{"formula": "TiMn2S6", "sg": "No. 164", "case": "phosphorus at the sulfur position (site 2 of 3), 1 out of 24", "xc": "PBEsol+DMFT", "largest paramagnetic-state d-shell local moment at long times [μB]": 3.025, "largest equal-time local magnetic moment of any d shell [μB]": 3.281}
{"formula": "Mn2Fe5", "sg": "No. 2", "xc": "DFT (r2SCAN)", "calculated VBM–CBM gap [eV]": 0.00}
{"formula": "Pt3AuSb8", "sg": "No. 148", "xc": "DFT (r2SCAN)", "density of states within about 0.4 eV of the Fermi energy [states/eV per atom]": 0.289}
{"formula": "Pd3Au (100) surface", "sg": "No. 139", "case": "9.8 Å thick film", "xc": "hybrid DFT (HSE06)", "remark": "doubtful: it includes the strain energy of another functional's geometry", "E_surf [J/m²]": 1.39}